Relaxed structures from a DFT study of the reaction Se-Se + HF → Se-F + H-Se of one molecule with one Se-Se bond in amorphous As2Se3

They can include metastable forms, forms that only their symmetry keeps from distorting, and reference structures, such as a clean host or a free molecule. Many lattices were held, and may come from another functional. Learned potentials proposed many of the starting structures, and made any amorphous part.

A cell of the film with the gas or its products, at a minimum along the reaction's path (42 As, 1 F, 1 H and 63 Se atoms), relaxed in r2SCAN+rVV10:
107
Lattice="14.4986 0.0658 0.3982 0.066 14.5726 -0.5141 0.3982 -0.5143 14.3585" pbc="T T T"
Se 4.456 5.488 0.221
As 11.84 3.4 0.466
Se 7.756 3.21 0.625
Se 8.509 13.609 0.576
As 1.147 14.021 0.609
Se 12.309 6.809 0.886
As 8.691 8.579 1.343
Se 3.449 14.151 1.333
As 14.501 5.874 1.423
H 12.775 8.858 1.38
F 13.115 9.755 1.409
Se 0.516 11.84 1.447
Se 2.659 3.302 1.602
Se 11.008 1.492 1.665
Se 13.805 3.575 1.857
Se 3.945 10.297 1.878
Se 9.958 10.511 1.884
As 4.914 4.089 2.093
As 7.054 12.875 2.342
As 8.97 2.358 2.59
As 3.494 8.021 2.687
Se 1.145 8.533 2.748
As 9.775 4.727 2.889
Se 6.787 8.402 2.937
Se 11.603 13.141 3.19
Se 6.032 0.462 3.315
Se 0.128 6.487 3.335
As 5.442 10.439 3.738
Se 10.222 7.836 3.817
Se 7.638 5.139 3.911
As 13.904 12.664 3.856
As 2.328 -0.068 3.968
As 2.183 3.696 3.972
Se 4.074 5.184 4.171
Se 8.308 13.026 4.408
Se 3.723 12.978 4.735
Se 11.251 4.49 4.775
As 8.156 7.412 4.76
Se 4.215 8.757 4.944
Se 13.253 10.568 4.856
Se 3.392 1.821 5.002
As 11.031 11.567 4.963
Se 13.664 1.671 5.113
As 11.245 2.127 5.233
As 1.797 11.717 5.508
As 6.627 0.094 5.717
Se 7.793 2.187 5.856
Se 7.662 10.349 6.544
Se 11.209 13.311 6.668
As 2.008 4.426 6.987
Se 2.452 6.767 6.98
Se 0.79 13.397 6.979
As 6.045 11.931 7.259
Se 10.979 6.807 7.431
Se 2.945 10.714 7.38
As 13.816 2.17 7.46
Se 14.113 4.583 7.483
Se 11.426 2.362 7.677
Se 8.106 4.84 7.842
Se 14.119 8.777 7.787
Se 7.613 13.688 8.004
Se 10.78 10.078 8.095
As 8.145 2.452 8.236
Se 3.835 -0.089 8.363
As 12.224 12.01 8.411
As 7.83 8.915 8.531
As 2.388 12.75 8.68
As 0.886 7.206 8.762
Se 5.429 8.651 8.899
As 12.093 8.285 9.01
As 10.105 5.307 9.089
Se 5.939 2.457 9.187
Se 2.683 4.028 9.304
As 5.549 10.938 9.582
As 5.757 0.139 9.844
Se 2.236 8.657 10.139
Se 7.843 10.633 10.217
Se 11.245 13.29 10.207
As 0.737 3.082 10.26
Se 9.183 6.942 10.687
Se 14.13 10.971 10.69
Se 1.542 0.856 10.891
Se 4.852 5.751 11.003
As 13.342 13.157 11.456
Se 8.775 3.656 11.646
As 2.846 6.894 11.716
As 4.021 13.585 11.67
Se 12.159 5.122 11.763
Se 8.237 0.196 12.227
As 6.13 7.463 12.173
Se 1.288 3.871 12.474
As 9.897 5.593 12.555
Se 11.925 8.748 12.669
Se 1.957 12.746 12.707
Se 5.853 12.46 12.797
Se 4.558 1.184 13.001
Se 13.038 1.47 13.01
As 13.346 6.829 12.954
As 13.892 10.205 12.982
As 0.9 1.548 13.135
Se 4.086 8.474 13.05
As 9.563 1.977 13.174
Se 12.807 12.256 13.651
As 6.561 0.086 14.009
Se 6.894 6.099 14.063
Se 7.779 9.461 14.097
As 9.695 10.935 14.083

A cell of the film with the gas or its products, at a minimum along the reaction's path (42 As, 1 F, 1 H and 63 Se atoms), relaxed in r2SCAN+rVV10:
107
Lattice="14.4986 0.0658 0.3982 0.066 14.5726 -0.5141 0.3982 -0.5143 14.3585" pbc="T T T"
F 0.86 8.707 -0.167
Se 4.426 5.559 0.23
As 11.796 3.466 0.472
Se 7.705 3.249 0.608
Se 8.519 13.595 0.593
As 0.941 13.873 0.561
H 0.932 8.707 0.791
Se 12.397 6.988 0.904
As 8.8 8.565 1.344
Se 3.214 14.066 1.329
As 14.48 5.883 1.411
Se 0.283 11.661 1.4
Se 10.95 1.538 1.646
Se 2.632 3.321 1.589
Se 10.103 10.493 1.819
Se 13.73 3.611 1.898
Se 3.87 10.282 1.988
As 4.872 4.129 2.082
As 7.01 12.85 2.308
As 8.903 2.378 2.576
As 3.52 7.978 2.772
As 9.733 4.733 2.903
Se 6.848 8.469 2.896
Se 1.147 8.49 3.005
Se 5.897 0.404 3.247
Se 11.525 13.183 3.181
Se 14.567 6.484 3.763
Se 10.233 7.826 3.81
As 5.441 10.426 3.786
As 13.806 12.604 3.827
Se 7.595 5.186 3.905
As 2.168 -0.067 3.982
As 2.12 3.689 3.953
Se 4.017 5.165 4.202
Se 8.218 13.072 4.396
As 8.149 7.451 4.746
Se 11.181 4.471 4.808
Se 3.568 12.989 4.752
Se 13.096 10.552 4.867
As 10.886 11.601 4.929
Se 3.321 1.803 4.966
Se 4.339 8.656 4.994
Se 13.577 1.644 5.17
As 11.163 2.113 5.276
As 1.649 11.763 5.561
As 6.484 0.108 5.662
Se 7.604 2.23 5.796
Se 7.582 10.389 6.524
Se 11.075 13.317 6.652
As 1.945 4.443 7.008
Se 2.386 6.784 7.008
Se 0.698 13.449 7.063
As 5.959 11.964 7.249
Se 10.948 6.801 7.403
Se 2.849 10.73 7.383
As 13.743 2.202 7.506
Se 14.048 4.612 7.49
Se 11.35 2.363 7.72
Se 8.044 4.858 7.82
Se 14.065 8.783 7.813
Se 7.531 13.724 7.969
Se 10.702 10.068 8.08
As 8.046 2.464 8.167
Se 3.76 -0.066 8.377
As 12.139 12.011 8.363
As 7.756 8.938 8.501
As 2.333 12.763 8.713
As 0.831 7.221 8.807
Se 5.355 8.684 8.883
As 12.022 8.282 9.005
As 10.065 5.295 9.056
Se 5.887 2.485 9.221
Se 2.623 4.076 9.329
As 5.483 10.967 9.575
As 5.696 0.159 9.843
Se 2.178 8.682 10.177
Se 7.781 10.654 10.189
Se 11.188 13.324 10.15
As 0.7 3.098 10.297
Se 9.169 6.956 10.634
Se 14.08 11.045 10.608
Se 1.541 0.884 10.932
Se 4.82 5.795 10.986
As 13.3 13.235 11.37
Se 8.756 3.696 11.629
As 4.037 13.584 11.724
Se 12.145 5.169 11.781
As 2.852 6.957 11.787
As 6.161 7.472 12.125
Se 8.232 0.221 12.226
Se 1.277 3.892 12.504
As 9.882 5.641 12.53
Se 11.947 8.793 12.635
Se 1.921 12.72 12.664
Se 5.861 12.455 12.848
As 13.88 10.29 12.91
Se 13.005 1.526 13.018
As 13.384 6.877 12.956
Se 4.174 8.551 13.013
Se 4.562 1.179 13.065
As 0.863 1.572 13.167
As 9.533 2.024 13.167
Se 12.794 12.35 13.578
As 6.589 0.088 14.034
Se 6.883 6.125 14.056
Se 7.868 9.434 14.078
As 9.743 10.943 14.059

A cell of the film with the gas or its products, at a minimum along the reaction's path (42 As, 1 F, 1 H and 63 Se atoms), relaxed in r2SCAN+rVV10:
107
Lattice="14.4986 0.0658 0.3982 0.066 14.5726 -0.5141 0.3982 -0.5143 14.3585" pbc="T T T"
F 1.504 9.836 -0.079
Se 4.442 5.449 0.1
As 11.774 3.427 0.468
Se 7.676 3.195 0.598
Se 8.497 13.547 0.636
As 1.003 14.076 0.629
As 0.065 5.736 0.88
Se 12.449 6.912 0.91
Se 1.001 8.662 1.332
Se 3.299 14.263 1.367
As 8.524 8.557 1.458
Se 4.073 10.649 1.514
Se 2.541 3.329 1.581
Se 0.398 11.94 1.644
Se 10.935 1.521 1.685
Se 13.701 3.581 1.884
Se 9.918 10.423 1.95
As 4.81 4.116 2.039
As 3.332 8.394 2.004
As 6.989 12.83 2.365
As 8.888 2.395 2.581
As 9.657 4.78 2.867
Se 6.552 8.46 3.013
Se 0.427 6.703 3.166
Se 5.98 0.421 3.326
Se 11.474 13.172 3.3
H 13.528 7.221 3.741
As 5.076 10.564 3.674
Se 7.49 5.124 3.862
Se 10.002 7.859 3.947
As 2.242 0.021 4.024
As 2.143 3.74 3.962
Se 3.939 5.349 3.998
As 13.778 12.786 4.017
Se 3.416 8.996 4.427
Se 8.194 12.944 4.46
Se 11.116 4.554 4.768
As 7.905 7.379 4.804
Se 3.629 13.031 4.769
Se 13.208 10.588 4.868
Se 13.63 1.781 4.98
Se 3.388 1.896 5.003
As 10.965 11.55 5.044
As 11.198 2.182 5.162
As 1.698 11.754 5.535
As 6.571 0.072 5.741
Se 7.789 2.139 5.857
Se 7.672 10.309 6.579
Se 11.22 13.283 6.738
As 2.049 4.466 6.998
Se 2.498 6.804 7.051
Se 0.766 13.404 7.105
As 13.835 2.193 7.345
Se 2.912 10.676 7.318
As 6.039 11.882 7.274
Se 11.024 6.797 7.446
Se 14.15 4.606 7.455
Se 11.451 2.378 7.603
Se 8.148 4.79 7.846
Se 14.135 8.788 7.874
Se 7.603 13.65 7.998
As 8.156 2.401 8.236
Se 10.776 10.046 8.196
Se 3.829 -0.118 8.411
As 12.232 11.972 8.481
As 7.827 8.89 8.568
As 2.421 12.686 8.709
As 0.921 7.212 8.832
Se 5.42 8.628 8.906
As 10.172 5.245 9.068
As 12.105 8.244 9.074
Se 5.953 2.419 9.201
Se 2.678 4.001 9.319
As 5.532 10.912 9.602
As 5.77 0.102 9.87
As 0.718 3.059 10.247
Se 2.259 8.679 10.205
Se 11.26 13.301 10.245
Se 7.818 10.608 10.259
Se 9.255 6.883 10.657
Se 14.117 10.969 10.776
Se 1.532 0.846 10.93
Se 4.833 5.738 10.986
As 13.345 13.18 11.505
Se 8.848 3.617 11.615
As 4.001 13.547 11.748
Se 12.231 5.142 11.794
As 2.917 6.968 11.821
As 6.265 7.374 12.086
Se 8.233 0.151 12.251
Se 1.285 3.878 12.457
As 9.949 5.558 12.547
Se 11.858 8.76 12.724
Se 1.925 12.721 12.777
Se 5.839 12.418 12.856
Se 4.565 1.152 13.045
Se 12.997 1.494 13.016
As 13.378 6.905 12.962
Se 4.328 8.545 12.968
As 13.815 10.232 13.066
As 0.857 1.564 13.157
As 9.54 1.945 13.197
Se 12.76 12.313 13.701
As 6.57 0.048 14.043
Se 6.92 6.023 14.034
Se 7.788 9.42 14.09
As 9.708 10.88 14.146

A cell of the film after the reaction (42 As, 1 F, 1 H and 63 Se atoms), relaxed in r2SCAN+rVV10:
107
Lattice="14.4986 0.0658 0.3982 0.066 14.5726 -0.5141 0.3982 -0.5143 14.3585" pbc="T T T"
F 1.494 9.791 -0.064
Se 4.442 5.445 0.098
As 11.771 3.43 0.472
Se 7.672 3.19 0.603
Se 8.503 13.54 0.626
As 1.014 14.093 0.631
As 0.065 5.741 0.906
Se 12.446 6.914 0.937
Se 0.999 8.642 1.367
Se 3.313 14.264 1.365
As 8.535 8.549 1.457
Se 4.068 10.635 1.517
Se 2.538 3.331 1.583
Se 0.403 11.95 1.625
Se 10.933 1.515 1.678
Se 13.699 3.574 1.883
Se 9.921 10.423 1.941
As 4.806 4.12 2.043
As 3.34 8.379 2.026
As 7.004 12.819 2.36
As 8.889 2.386 2.583
As 9.658 4.773 2.866
Se 6.557 8.453 3.008
Se 0.416 6.682 3.204
Se 5.996 0.411 3.32
Se 11.481 13.17 3.288
As 5.095 10.563 3.666
H 13.508 7.172 3.782
Se 7.491 5.12 3.859
Se 10.001 7.856 3.937
As 2.267 0.036 4.025
As 2.154 3.737 3.97
Se 3.934 5.364 3.998
As 13.786 12.788 4.002
Se 3.44 8.995 4.441
Se 8.208 12.939 4.456
Se 11.111 4.552 4.771
As 7.906 7.372 4.802
Se 3.646 13.032 4.765
Se 13.223 10.589 4.853
Se 13.628 1.785 4.986
Se 3.435 1.908 4.987
As 10.978 11.543 5.031
As 11.195 2.18 5.163
As 1.712 11.757 5.519
As 6.581 0.065 5.735
Se 7.791 2.139 5.863
Se 7.662 10.299 6.575
Se 11.232 13.28 6.721
As 2.013 4.473 6.982
Se 2.478 6.809 7.037
Se 0.772 13.411 7.081
Se 2.909 10.674 7.309
As 6.036 11.879 7.269
As 13.823 2.192 7.354
Se 14.115 4.609 7.468
Se 11.009 6.808 7.453
Se 11.437 2.364 7.605
Se 8.141 4.791 7.856
Se 14.123 8.784 7.877
Se 7.606 13.642 8
As 8.154 2.401 8.242
Se 10.768 10.061 8.206
Se 3.835 -0.123 8.407
As 12.242 11.975 8.469
As 7.808 8.876 8.562
As 2.416 12.688 8.695
As 0.914 7.209 8.831
Se 5.404 8.624 8.9
As 10.17 5.248 9.073
As 12.092 8.255 9.083
Se 5.953 2.413 9.21
Se 2.67 4.005 9.293
As 5.521 10.908 9.597
As 5.774 0.094 9.871
As 0.715 3.077 10.244
Se 2.254 8.678 10.201
Se 11.281 13.336 10.216
Se 7.806 10.592 10.254
Se 9.257 6.886 10.664
Se 14.105 10.977 10.779
Se 1.526 0.859 10.916
Se 4.825 5.737 10.991
As 13.347 13.196 11.502
Se 8.857 3.621 11.622
As 4.001 13.553 11.742
Se 12.239 5.158 11.813
As 2.915 6.974 11.827
As 6.267 7.369 12.086
Se 8.236 0.154 12.249
Se 1.291 3.888 12.455
As 9.95 5.566 12.556
Se 11.863 8.766 12.744
Se 5.835 12.419 12.848
Se 1.923 12.737 12.777
Se 4.566 1.156 13.044
Se 12.991 1.512 13.005
As 13.384 6.914 12.991
Se 4.334 8.549 12.965
As 0.852 1.574 13.144
As 13.81 10.257 13.076
As 9.541 1.947 13.203
Se 12.742 12.335 13.697
As 6.57 0.048 14.038
Se 6.92 6.017 14.033
Se 7.787 9.411 14.088
As 9.706 10.871 14.134

A cell of the film after the gas was taken out (42 As and 63 Se atoms), relaxed in r2SCAN+rVV10:
105
Lattice="14.4986 0.0658 0.3982 0.066 14.5726 -0.5141 0.3982 -0.5143 14.3585" pbc="T T T"
Se 4.457 5.486 0.226
As 11.858 3.472 0.468
Se 7.757 3.23 0.614
Se 8.587 13.577 0.593
As 1 13.846 0.551
Se 12.48 7.059 0.934
Se 3.273 14.047 1.319
As 14.556 5.931 1.418
As 8.878 8.54 1.387
Se 0.363 11.625 1.388
Se 2.684 3.274 1.592
Se 11.019 1.549 1.66
Se 13.807 3.637 1.865
Se 3.975 10.276 1.919
Se 10.171 10.475 1.857
As 4.926 4.082 2.092
As 7.088 12.838 2.318
As 8.963 2.371 2.581
As 3.524 8 2.713
As 9.774 4.731 2.905
Se 1.176 8.528 2.872
Se 6.902 8.454 2.907
Se 11.594 13.172 3.183
Se 5.953 0.384 3.251
Se 0.163 6.459 3.36
As 5.492 10.422 3.765
As 13.872 12.557 3.815
Se 7.635 5.17 3.912
Se 10.271 7.815 3.855
As 2.219 -0.096 3.97
As 2.176 3.672 3.953
Se 4.077 5.139 4.188
Se 8.292 13.079 4.405
Se 3.616 12.955 4.74
Se 11.23 4.471 4.804
As 8.173 7.434 4.768
Se 13.138 10.502 4.827
As 10.95 11.591 4.931
Se 3.359 1.774 4.969
Se 4.345 8.677 4.951
Se 13.62 1.632 5.144
As 11.208 2.111 5.265
As 1.704 11.723 5.555
As 6.54 0.099 5.667
Se 7.652 2.225 5.802
Se 7.633 10.369 6.523
Se 11.184 13.309 6.65
As 1.992 4.426 6.985
Se 2.429 6.77 6.969
Se 0.75 13.41 7.056
As 6.017 11.951 7.247
Se 10.971 6.793 7.434
Se 2.92 10.708 7.379
As 13.794 2.17 7.483
Se 14.096 4.582 7.483
Se 11.405 2.355 7.709
Se 8.086 4.851 7.828
Se 14.095 8.771 7.776
Se 7.589 13.712 7.971
Se 10.747 10.066 8.085
As 8.097 2.456 8.172
Se 3.817 -0.088 8.367
As 12.201 11.991 8.377
As 7.807 8.922 8.504
As 2.393 12.74 8.704
As 0.866 7.205 8.755
Se 5.407 8.674 8.891
As 12.07 8.281 9.007
As 10.083 5.301 9.095
Se 5.937 2.47 9.224
Se 2.679 4.048 9.303
As 5.547 10.958 9.578
As 5.747 0.142 9.84
Se 2.211 8.658 10.138
Se 7.845 10.642 10.187
Se 11.25 13.3 10.17
As 0.753 3.082 10.284
Se 14.138 11.004 10.633
Se 9.172 6.961 10.672
Se 1.587 0.868 10.924
Se 4.843 5.777 11.011
As 13.365 13.206 11.38
Se 8.769 3.693 11.655
As 2.817 6.894 11.715
As 4.095 13.561 11.719
Se 12.15 5.163 11.823
Se 8.283 0.208 12.228
As 6.09 7.492 12.201
Se 1.319 3.879 12.494
As 9.879 5.642 12.567
Se 11.945 8.8 12.647
Se 1.98 12.694 12.654
Se 5.919 12.433 12.843
As 13.907 10.249 12.928
Se 13.052 1.515 13.019
As 13.39 6.891 12.961
Se 4.614 1.156 13.07
Se 4.027 8.47 13.08
As 0.912 1.563 13.161
As 9.579 2.013 13.168
Se 12.879 12.329 13.6
As 6.642 0.064 14.037
Se 6.877 6.142 14.082
Se 7.964 9.407 14.086
As 9.832 10.917 14.084

A cell of the film with the gas or its products, at a minimum along the reaction's path (42 As, 1 F, 1 H and 63 Se atoms), relaxed in r2SCAN+rVV10:
107
Lattice="14.5359 -0.3876 0.4641 -0.3827 14.5631 0.4318 0.491 0.4593 14.5734" pbc="T T T"
Se 4.645 5.91 0.438
As 11.575 2.078 0.48
As 1.542 10.367 0.471
Se 1.484 1.583 0.893
Se 1.534 8.032 1.204
As 7.399 1.127 1.269
As 2.69 14.317 1.294
Se 11.466 6.704 1.39
Se 8.788 12.863 1.385
As 6.505 12.055 1.508
As 5.967 8.545 2.024
Se 5.98 2.901 2.104
As 13.021 5.038 2.24
As 12.752 8.637 2.176
Se 2.96 11.131 2.306
As 9.327 3.782 2.504
Se 1.899 4.9 2.521
Se 10.857 10.151 2.487
Se 7.783 7.016 2.559
As 12.606 11.882 2.609
As 4.23 5.484 2.779
Se 5.713 13.94 2.791
As 2.243 2.48 2.955
Se 8.891 1.483 3.13
Se 11.584 3.443 3.365
Se 6.56 10.483 3.368
Se 4.233 7.795 3.541
Se 11.611 13.819 3.58
As 1.263 10.881 4.005
Se 0.249 2.182 4.26
Se 13.393 8.072 4.417
Se 0.722 13.206 4.511
As 7.043 6.456 4.804
As 11.397 6.931 5.178
As 1.08 4.131 5.469
Se 8.784 4.92 5.499
Se 9.086 11.655 5.485
Se 8.035 8.474 5.711
Se 2.757 10.331 5.83
Se 3.338 3.242 5.93
As 4.851 12.662 5.888
Se 12.609 5 6.034
As 12.137 13.772 5.954
Se 10.326 0.166 6.078
Se 6.684 14.242 6.186
As 11.348 11.422 6.271
Se 1.249 7.086 6.452
As 1.101 13.5 6.852
Se 10.748 2.263 7.046
Se 4.71 6.157 7.063
Se 3.389 14.118 7.158
Se 11.211 7.93 7.375
As 7.89 12.558 7.405
Se 13.994 9.732 7.479
Se 5.888 11.143 7.501
Se 8.332 5.422 7.743
As 1.512 11.21 7.676
As 8.838 7.814 7.857
Se 5.69 2.414 8.028
As 13.799 5.68 8.012
Se 14.625 3.409 8.099
As 3.436 3.31 8.343
As 2.661 6.593 8.3
Se 11.102 11.846 8.622
As 5.788 7.449 8.805
Se 2.027 1.423 8.914
Se 3.686 8.731 8.97
As 12.472 9.952 9.337
As 10.62 1.856 9.432
Se 11.439 4.09 9.801
Se 6.356 14.027 9.795
As 6.379 1.689 10.213
Se 5.545 5.523 10.236
As 7.725 10.839 10.231
Se 8.543 2.807 10.324
Se 13.982 11.258 10.743
Se 0.486 4.613 10.86
As 1.086 2.286 11.001
As 1.719 9.305 11.026
Se 9.776 10.112 11.325
F 0.807 13.966 11.42
Se 8.914 6.556 11.552
Se 6.394 9.291 11.584
Se 3.094 11.286 11.621
Se 12.392 12.736 11.68
As 6.987 12.775 11.745
As 12.657 4.182 11.931
As 3.861 0.463 12.023
Se 3.176 2.797 12.04
Se 2.856 7.54 12.134
H 14.402 13.527 12.072
As 6.645 6.111 12.277
Se 9.101 13.807 12.257
Se 12.277 1.95 12.688
As 8.454 8.621 12.715
Se 6.848 3.835 12.973
Se 14.495 8.895 13.244
Se 4.001 10.655 13.65
As 1.097 7.447 13.823
As 11.899 11.617 13.799
Se 5.414 0.711 13.859
As 9.411 12.072 13.895
Se 1.878 14.005 13.998
As 5.137 3.931 14.694
Se 10.211 4.051 14.709
Se 13.913 4.088 14.89
Se 12.817 13.444 15.034

A cell of the film with the gas or its products, at a minimum along the reaction's path (42 As, 1 F, 1 H and 63 Se atoms), relaxed in r2SCAN+rVV10:
107
Lattice="14.5359 -0.3876 0.4641 -0.3827 14.5631 0.4318 0.491 0.4593 14.5734" pbc="T T T"
Se 4.596 5.911 0.455
As 1.567 10.361 0.472
As 11.519 2.117 0.574
Se 1.308 1.575 0.668
As 2.368 14.191 0.876
Se 1.508 8.029 1.162
As 7.258 1.092 1.291
Se 11.417 6.754 1.61
As 6.429 12.028 1.627
Se 8.709 12.861 1.627
Se 5.907 2.908 2.123
As 5.852 8.551 2.126
As 12.77 8.653 2.342
Se 3.029 11.053 2.312
As 12.927 5.02 2.415
As 9.186 3.746 2.533
Se 1.846 4.82 2.461
Se 7.653 7 2.605
Se 10.888 10.196 2.589
Se 5.439 13.956 2.731
As 2.125 2.374 2.772
As 4.164 5.449 2.785
As 12.646 11.93 2.809
Se 8.781 1.431 3.139
Se 11.433 3.417 3.439
Se 6.533 10.456 3.484
Se 4.107 7.739 3.611
Se 11.629 13.848 3.775
As 1.313 10.839 4.002
Se 0.141 2.138 4.107
Se 0.816 13.169 4.5
Se 13.396 8.18 4.617
As 7.01 6.439 4.879
As 11.4 7.041 5.38
As 1.056 3.965 5.451
Se 8.766 4.905 5.508
Se 9.306 11.415 5.647
Se 8.115 8.432 5.698
As 4.901 12.471 5.832
Se 2.747 10.228 5.863
Se 6.814 13.978 5.938
Se 3.211 2.888 5.963
Se 12.498 4.995 6.104
Se 10.307 0.159 6.2
As 12.155 13.843 6.151
Se 1.169 6.964 6.468
As 11.545 11.45 6.512
As 1.239 13.52 6.823
Se 4.602 6.016 7.032
Se 3.557 14.018 7.137
Se 10.581 2.248 7.204
As 7.933 12.415 7.38
Se 5.949 10.994 7.476
Se 11.226 8.024 7.577
As 1.663 11.269 7.725
Se 8.36 5.428 7.759
Se 14.127 9.705 7.833
As 8.827 7.836 7.9
Se 5.641 2.333 8.043
Se 14.524 3.201 8.031
As 13.778 5.503 8.067
As 2.593 6.498 8.312
As 3.338 3.087 8.374
As 5.731 7.333 8.72
Se 11.217 11.913 8.839
Se 3.641 8.641 8.915
Se 1.941 1.179 9.069
As 10.43 1.903 9.618
As 12.786 10.232 9.743
Se 7.245 14.317 9.675
Se 11.423 4.1 9.878
F 13.234 0.906 9.984
As 6.484 1.671 10.191
Se 5.452 5.456 10.206
As 7.981 10.808 10.202
Se 8.444 3.095 10.337
H 13.088 0.167 10.567
Se 0.464 4.541 10.837
As 1.734 9.369 10.988
Se 14.222 11.77 10.99
As 1.117 2.225 11.129
Se 6.423 9.412 11.479
Se 9.855 10.005 11.507
Se 8.795 6.518 11.559
Se 3.205 11.266 11.56
As 7.235 12.863 11.569
As 3.991 0.548 11.705
Se 3.327 2.896 11.796
Se 12.225 12.733 11.879
As 12.666 4.177 11.983
Se 2.773 7.544 12.095
As 6.524 6.08 12.256
Se 9.253 13.752 12.54
As 8.331 8.575 12.742
Se 12.285 1.965 12.801
Se 6.728 3.813 12.998
Se 14.549 9.097 13.248
Se 1.722 14.125 13.379
Se 4.029 10.665 13.637
Se 5.288 0.615 13.766
As 0.994 7.528 13.767
As 11.981 11.643 14.071
As 9.468 12.009 14.186
As 5.034 3.939 14.727
Se 10.138 4.055 14.749
Se 13.848 4.139 15.021
Se 12.907 13.508 15.244

A cell of the film with the gas or its products, at a minimum along the reaction's path (42 As, 1 F, 1 H and 63 Se atoms), relaxed in r2SCAN+rVV10:
107
Lattice="14.5359 -0.3876 0.4641 -0.3827 14.5631 0.4318 0.491 0.4593 14.5734" pbc="T T T"
Se 4.603 5.933 0.375
As 11.565 2.16 0.549
Se 1.312 1.623 0.644
As 2.384 14.234 0.974
Se 1.53 8.088 1.07
As 7.245 1.108 1.317
As 6.346 12.078 1.706
Se 8.644 12.868 1.711
Se 11.389 6.727 1.786
Se 5.947 2.976 2.107
As 5.842 8.569 2.113
Se 3.142 11.123 2.186
As 12.807 8.631 2.324
Se 1.851 4.885 2.423
As 12.974 4.984 2.435
Se 10.879 10.195 2.368
As 9.233 3.746 2.542
Se 7.639 7.01 2.592
As 2.113 2.445 2.74
As 4.174 5.483 2.712
As 12.641 11.948 2.797
Se 5.375 14.036 2.799
Se 8.794 1.44 3.151
Se 11.49 3.33 3.388
Se 6.61 10.434 3.477
Se 4.085 7.744 3.576
As 1.371 10.823 3.823
Se 11.624 13.836 3.782
Se 0.13 2.234 4.084
Se 0.704 13.074 4.468
Se 13.296 8.488 4.677
As 7.012 6.424 4.865
As 1.095 4.022 5.439
Se 8.815 4.925 5.44
As 11.37 7.193 5.411
Se 2.736 10.182 5.629
Se 8.102 8.415 5.722
Se 9.447 11.306 5.676
As 4.976 12.324 5.677
Se 6.923 13.824 5.755
Se 3.212 2.878 5.953
Se 12.504 5.127 6.036
As 12.218 13.833 6.141
Se 10.359 0.157 6.168
Se 1.153 7.096 6.438
As 11.655 11.435 6.599
As 1.397 13.514 6.723
Se 3.706 14.105 6.703
Se 4.583 5.963 7.017
Se 10.617 2.257 7.15
As 7.982 12.36 7.325
Se 5.988 10.976 7.483
Se 11.233 8.115 7.628
Se 8.437 5.388 7.713
As 1.996 11.353 7.757
As 8.835 7.806 7.918
Se 5.633 2.267 8.027
Se 14.542 3.3 8.011
As 13.778 5.603 8.01
Se 14.344 9.874 8.132
As 2.578 6.555 8.27
As 3.344 3.073 8.367
As 5.749 7.27 8.683
Se 3.703 8.656 8.831
Se 11.248 12.053 8.867
Se 1.874 1.193 8.992
F 1.57 12.302 9.514
As 10.5 1.925 9.566
Se 7.423 14.336 9.618
Se 11.472 4.137 9.802
As 12.972 10.595 9.932
As 6.544 1.61 10.148
As 8.011 10.75 10.109
Se 5.469 5.425 10.21
Se 8.489 3.069 10.295
Se 0.525 4.513 10.843
As 1.843 9.526 10.894
As 1.122 2.17 11.085
Se 14.165 12.401 11.091
Se 9.925 10.021 11.409
As 7.059 12.766 11.383
Se 8.888 6.474 11.497
Se 6.515 9.34 11.451
Se 3.376 11.347 11.531
As 3.975 0.426 11.768
Se 3.332 2.783 11.797
As 12.713 4.234 11.912
Se 2.75 7.631 11.995
Se 11.955 12.939 11.971
As 6.61 6.068 12.214
H 12.417 14.256 12.497
Se 12.217 2.049 12.729
As 8.456 8.55 12.683
Se 8.851 13.681 12.723
Se 6.78 3.798 12.967
Se 14.625 9.328 13.158
Se 1.746 14.031 13.502
Se 4.2 10.615 13.567
As 0.95 7.698 13.65
Se 5.296 0.576 13.805
As 11.753 11.576 14.226
As 9.246 11.943 14.328
As 5.083 3.96 14.69
Se 10.158 4.066 14.75
As 2.211 10.881 14.921
Se 13.877 4.196 14.972
Se 12.808 13.473 15.229
